We ran DFT-r2SCAN on tetragonal MgRhAs (magnesium rhodium arsenide) [P4/nmm] and found that its net spin moment is 0.1 μB per atom.
We ran r²SCAN+rVV10 on C7H5NO5Sr [P-1] and found that its elastic constant C24 is -2.5 GPa, its elastic constant C25 is 0.7 GPa, its elastic constant C26 is -9.8 GPa, its elastic constant C34 is -9.4 GPa, its elastic constant C35 is 26.8 GPa and its elastic constant C36 is -0.8 GPa.